Computed values

| crystal | system | method | remark | result |
|---|---|---|---|---|
| O2 adsorbed on TiN(111), with a full layer of O in the places of the next N | coverage 1.08 per nm², intact | rev-vdW-DF2 | an idealized termination; at best metastable, as a reacted form is lower in r2SCAN+rVV10; a bond of the surface opens | shortest O(adsorbate)-Ti(surface) bond length 1.80 Å |
| CO adsorbed on bare C54-TiSi2(001) | coverage 0.64 per nm², intact | RPBE | the thin slab distorts; the surface is metastable, as it has a lower form | shortest O(adsorbate)-Ti(surface) bond length 2.00 Å |
| H$_{2}$O on fluorinated anatase TiO$_{2}$(101) (5.2 terminal and 5.2 bridging F per nm²) | molecularly adsorbed at 0.86 per nm² | r2SCAN+rVV10 | - | shortest O(adsorbate)-Ti(surface) bond length 2.25 Å; length of the shortest O-H···F H-bond, measured from the adsorbate H atom to the acceptor 1.86 Å; largest change in O-H bond length on adsorption 0.013 Å |